Simulation summary

* Ba3Nb2O9Sr [No. 164], F on the O site (6-fold site), 1 in every 18 substituted: vdW-DF2 (remark: doubtful: it includes the strain energy of another functional's geometry) substitution energy -0.07 eV
* VFe [Pm-3m], (110) surface, 10.2 Å film: DFT (PBE) (remark: doubtful) mean distance to the nearest neighbour 2.428 Å, distance between the film's outermost nuclei 8.224 Å, shortest distance between two atoms 2.325 Å
* ZnIn2Se4 [I-4], neutral In vacancy (site 1 of 2), 35-atom cell: DFT-LDA net spin moment of the cell 0.988 μB, largest spin moment on one atom 0.413 μB
* TiTaSi2 [R-3m], neutral Ti-on-Ta antisite, 28-atom cell, from the pure elements: PET-OMat-S (machine-learned potential) formation energy -0.76 eV